{"formula": "ScSiTe3", "sg": "R-3", "xc": "r2SCAN+rVV10", "density [g/cm³]": 4.96, "cohesive energy [eV/atom]": 4.11}
{"formula": "MgSn2F9", "sg": "P-1", "xc": "r2SCAN meta-GGA", "density [g/cm³]": 4.11, "energy above competing phases [meV/atom]": 26, "cohesive energy [eV/atom]": 4.30}